Calculated properties

crystal; space group; method; result
HfFe4B; P6/mmm; DFT-r2SCAN; magnetic moment on the boron atom -0.14 μ_B
Ba3F8; Cm; DFT-r2SCAN; "closest F–F contact distance 1.94 Å; minimum Ba–F interatomic distance 2.52 Å"
RbKUF6; P-31c; r2SCAN+U; "size of the spin moment per uranium atom with spin-orbit interaction included 1.56 μ_B; total spin mag. moment incl. SO coupling 1.89 μB per formula unit"
Tl6PbCl8; R-3; r2SCAN+rVV10; formation energy -1.23 eV/atom
Rb3CmAt6; C2; r2SCAN+rVV10; atomic volume 54.3 A^3/atom
Cs2CuAmBr6; Fm-3m; r2SCAN+rVV10; "principal component of the electric field gradient at the cesium site -0.21 ×10²¹ V/m²; electric field gradient asymmetry η at the cesium nucleus 0.00; modulus of the cesium nuclear quadrupole coupling e²Qq/h 0.017 MHz; highest nuclear quadrupole resonance frequency of cesium 0.004 MHz; principal component of the electric field gradient at the copper site -0.35 ×10²¹ V/m²; electric field gradient asymmetry η at the copper nucleus 0.00"
ScPTe; Pnma; DFT-r2SCAN; "average net Bader charge per Sc atom 1.64 e; average net Bader charge per P atom -0.66 e; average net Bader charge per Te atom -0.99 e"
Ti2Ir; Cmcm; DFT-r2SCAN; density of states at the Fermi level 0.60 per eV per atom